* aqueous cleavage of the Si-N bond of Si(OSi(OH)3)(OH)2-NHSiH3 (a cluster model of nitride with silica on it) by H3PO4 with H3O⁺, 3 extra explicit H2O, [preassociated etchant] = 1 M, associative mechanism: ωB97M-V/C-PCM//B3LYP-D4 (remark: this method missed its lab check; the change with temperature is unreliable; ωB97M-V's Si-N barriers are far below those from measured etch rates) log10(k_Eyring/s⁻¹) per bond at 80 °C with 1 mol/L pre-associated etchant 6.3, log10(k_Eyring/s⁻¹) per bond at 160 °C with 1 mol/L pre-associated etchant 5.1